Computed values

Al on Ti's site next to F on O's site in rutile TiO2 [P42/mnm] (charge 0, atom: Al with 5 O at 1.87 to 1.94 Å and 1 F at 1.91 Å, part of the defect) was studied in r²SCAN, where its ground-state partial charge on aluminum from Bader analysis equals 2.53 e.
Within r²SCAN, Al on Ga's site next to In on Ga's site in β-Ga2O3 [C2/m] (charge 0, on the Ga site with 6 O at 1.94 to 2.07 Å, atom: Al with 6 O at 1.86 to 2.00 Å, part of the defect) is found to have a ground-state partial charge on aluminum from Bader analysis of 2.53 e.
A surface Al atom (bonded to 8 Al, and to O of the adsorbate; level with the adsorbate-free surface's top heavy atom) beside reacted W(CO)6 (split into C6O5W (on Al) and O (on Al)) on bare Al(111) slab (surface coverage 0.91 nm⁻²) was studied in r2SCAN on r2SCAN+rVV10 geometries (remark: other products may be lower), where its Bader effective charge of aluminum in the ground state equals 0.68 e and its net Bader charge of the core-ionized aluminum atom, core-hole charge included equals -0.51 e.
Within r²SCAN, a Be dopant on an Al site paired with a C dopant on a N site in AlN (charge 0, atom: Al with 3 N at 1.87 to 1.92 Å and 1 C at 1.93 Å, 1.9 Å from the defect) is found to have a ground-state partial charge on aluminum from Bader analysis of 2.37 e and a change in Al Bader charge relative to the perfect crystal of -0.03 e.